Computed values

compound, space group, system, functional, remark, n at 2000 nm, birefringence at 2000 nm
CoAgS2, R-3m, "gap: HSE06, wavelength: 2000, thickness: 500", "r2SCAN+rVV10 with independent particles and HSE06's gap, at 2000 nm", on HSE06's gap, 3.19, 0.034